Simulation summary

At the DFT-r2SCAN level, an H atom (neighbours Zn at 1.75 Å (which has 3 O), Zn at 1.76 Å (3 O), In at 2.33 Å (6 O); nearest O at 2.69 and 2.70 Å) at an O vacancy holding one H (charge 0; as H on metal; the missing O was bonded to 1 In and 3 Zn; nearest metals Zn at 1.8 Å, Zn at 1.9 Å, In at 2.1 Å, Zn at 2.3 Å and Zn at 3.4 Å) in a-InGaZnO4 at a low density of 4.75 g/cm³ (remark: a learned potential made the glass; this form is never the stable one in HSE06) shows a local s spin magnetization inside the PAW sphere of 0.003 electrons. At the HSE06 on r2SCAN geometries level, an O atom (neighbours Ga at 1.79 Å (which has 4 O), Zn at 1.93 Å (5 O), In at 2.02 Å (4 O); 2.49 Å from the defect) at an O vacancy with one H 2.4 Å away (charge 0; as H on metal; the missing O was bonded to 2 In, 1 Ga and 1 Zn; the metals nearest to the vacant site are In at 2.0 Å, In at 2.1 Å, Ga at 2.2 Å, Zn at 2.5 Å and Zn at 3.6 Å) in amorphous In-Ga-Zn-O (In:Ga:Zn = 1:3:2) (remark: a learned potential made the glass; this form is never the stable one in HSE06) shows a local s spin magnetization inside the PAW sphere of 0.004 electrons and a n_p↑ − n_p↓ within the atomic PAW sphere of 0.050 electrons. According to LAK on r2SCAN geometries, a Ga atom (neighbours O at 1.83, 1.83, 1.89 and 1.90 Å; nearest metal Ga at 3.15 Å; 4.43 Å from the defect) at an O vacancy holding one H (charge 0; as H on metal; the missing O was bonded to 2 Ga and 1 Zn; nearest metals Ga at 1.8 Å, Ga at 1.8 Å, Zn at 1.9 Å, Zn at 3.3 Å and Zn at 3.4 Å) in amorphous Ga-Zn-O with Ga:Zn = 1:5 (remark: a learned potential made the glass; it may ionize in a larger cell; this form is never the stable one in HSE06) has a local s spin magnetization inside the PAW sphere of 0.002 electrons, a n_p↑ − n_p↓ within the atomic PAW sphere of 0.001 electrons and an on-site d spin population (PAW sphere) of 0.000 electrons. According to HSE06 on r2SCAN geometries, a Zn atom (neighbours O at 1.88, 1.93 and 2.10 Å; H at 1.80 Å; nearest metal In at 2.75 Å; 1.8 Å from the defect) at an O vacancy holding one H (charge 0; as H on metal; the missing O was bonded to 3 In and 1 Zn; nearest metals Zn at 1.9 Å, In at 2.0 Å, In at 2.3 Å, In at 2.6 Å and Zn at 3.7 Å) in amorphous In-Ga-Zn-O (In:Ga:Zn = 1:1:2) (remark: a learned potential made the glass; it may ionize in a larger cell; this form is never the stable one in HSE06) has a local s spin magnetization inside the PAW sphere of 0.010 electrons, a n_p↑ − n_p↓ within the atomic PAW sphere of 0.008 electrons and an on-site d spin population (PAW sphere) of 0.014 electrons. At the DFT-r2SCAN level, a Zn atom (neighbours O at 1.96, 2.01 and 2.02 Å; H at 1.61 Å; nearest metal Zn at 2.78 Å; 1.61 Å from the defect) at an O vacancy holding one H (charge 0; as H on metal; the missing O was bonded to 1 In and 2 Zn; nearest metals Zn at 1.8 Å, Zn at 1.9 Å, In at 2.7 Å, Zn at 3.2 Å and Zn at 3.7 Å) in amorphous In-Zn-O with In:Zn = 1:1 (remark: a learned potential made the glass; this form is never the stable one in HSE06) shows a local s spin magnetization inside the PAW sphere of 0.003 electrons, a n_p↑ − n_p↓ within the atomic PAW sphere of 0.003 electrons and an on-site d spin population (PAW sphere) of 0.002 electrons. At the DFT-r2SCAN level, an In atom (neighbours O at 2.06, 2.12, 2.18 and 2.27 Å; nearest metal Zn at 2.75 Å; 2.03 Å from the defect) with the most spin in its sphere at an O vacancy holding one H (charge 0; as H on metal; the missing O was bonded to 2 In and 2 Zn; nearest metals Zn at 1.9 Å, In at 2.0 Å, In at 2.0 Å, Zn at 2.3 Å and Zn at 3.1 Å) in amorphous In-Ga-Zn oxide (In:Ga:Zn = 5:1:6) (remark: a learned potential made the glass; it may ionize in a larger cell; this form is never the stable one in HSE06) shows a local s spin magnetization inside the PAW sphere of 0.078 electrons, a n_p↑ − n_p↓ within the atomic PAW sphere of 0.058 electrons and an on-site d spin population (PAW sphere) of 0.010 electrons. At the HSE06 on r2SCAN geometries level, an In atom (neighbours O at 2.08, 2.13 and 2.14 Å; nearest metal Zn at 2.78 Å; 2.48 Å from the defect) with the most spin in its sphere at an O vacancy holding one H (charge 0; as H on metal; the missing O was bonded to 1 In and 2 Zn; nearest metals Zn at 1.6 Å, In at 2.1 Å, In at 2.5 Å, Ga at 3.0 Å and Zn at 3.0 Å) in amorphous In-Ga-Zn-O (In:Ga:Zn = 1:1:4) (remark: a learned potential made the glass; this form is never the stable one in HSE06) shows a local s spin magnetization inside the PAW sphere of 0.253 electrons, a n_p↑ − n_p↓ within the atomic PAW sphere of 0.106 electrons and an on-site d spin population (PAW sphere) of -0.003 electrons. According to HSE06 on r2SCAN geometries, an O atom (neighbours Ga at 1.84 Å (which has 4 O), Ga at 1.85 Å (3 O), Zn at 1.97 Å (4 O); 3.22 Å from the defect) at an O vacancy holding one H (charge 0; as H on metal; the missing O was bonded to 2 Ga and 1 Zn; nearest metals Ga at 1.8 Å, Ga at 1.9 Å, Zn at 2.1 Å, Zn at 3.5 Å and In at 3.7 Å) in amorphous In-Ga-Zn-O (In:Ga:Zn = 1:4:1) (remark: a learned potential made the glass; it may ionize in a larger cell; this form is never the stable one in HSE06) has a local s spin magnetization inside the PAW sphere of 0.008 electrons and a n_p↑ − n_p↓ within the atomic PAW sphere of 0.058 electrons. According to HSE06 on r2SCAN geometries, an In atom (neighbours O at 2.06, 2.14, 2.16, 2.18 and 2.25 Å; nearest metal Zn at 3.04 Å; 5.19 Å from the defect) at an O vacancy with one H 4.0 Å away (charge 0; as H on metal; the missing O was bonded to 1 Ga and 3 Zn; the metals nearest to the vacant site are Zn at 1.6 Å, Zn at 1.7 Å, Zn at 1.8 Å, Zn at 3.5 Å and Zn at 3.5 Å) in amorphous In-Ga-Zn-O (In:Ga:Zn = 1:3:6) (remark: a learned potential made the glass; this form is never the stable one in HSE06) has a local s spin magnetization inside the PAW sphere of 0.001 electrons, a n_p↑ − n_p↓ within the atomic PAW sphere of 0.001 electrons and an on-site d spin population (PAW sphere) of 0.001 electrons. According to HSE06 on r2SCAN geometries, an O atom (neighbours Zn at 1.98 Å (which has 4 O), Zn at 2.05 Å (4 O), In at 2.09 Å (4 O), In at 2.25 Å (6 O); 1.72 Å from the defect) at an O vacancy holding one H (charge 0; as H on metal; the missing O was bonded to 2 In and 2 Zn; nearest metals In at 2.0 Å, Zn at 2.1 Å, Zn at 2.3 Å, In at 2.6 Å and Zn at 2.7 Å) in amorphous In-Zn-O with In:Zn = 1:3 (remark: a learned potential made the glass; it may ionize in a larger cell; this form is never the stable one in HSE06) has a local s spin magnetization inside the PAW sphere of 0.008 electrons and a n_p↑ − n_p↓ within the atomic PAW sphere of 0.050 electrons. According to HSE06 on r2SCAN geometries, an H atom (neighbours Ga at 1.60 Å (which has 3 O); nearest O at 2.69 and 2.76 Å) at an O vacancy holding one H (charge 0; as H on metal; the missing O was bonded to 2 Ga and 1 Zn; nearest metals Ga at 1.8 Å, Ga at 2.0 Å, Zn at 2.4 Å, Ga at 3.6 Å and Ga at 3.6 Å) in amorphous Ga-Zn-O with Ga:Zn = 2:1 (remark: a learned potential made the glass; it may ionize in a larger cell; this form is never the stable one in HSE06) has a local s spin magnetization inside the PAW sphere of 0.004 electrons. According to LAK on r2SCAN geometries, an O atom (neighbours Zn at 1.92 Å (which has 4 O), In at 2.08 Å (5 O), In at 2.26 Å (6 O); 2.75 Å from the defect) at an O vacancy with one H 2.6 Å away (charge 0; as H on metal; the missing O was bonded to 3 In; the metals nearest to the vacant site are In at 2.0 Å, In at 2.1 Å, In at 2.3 Å, Zn at 3.3 Å and Zn at 3.3 Å) in amorphous In-Zn-O with In:Zn = 5:1 (remark: a learned potential made the glass; it may ionize in a larger cell; this form is never the stable one in HSE06) has a local s spin magnetization inside the PAW sphere of 0.006 electrons and a n_p↑ − n_p↓ within the atomic PAW sphere of 0.059 electrons.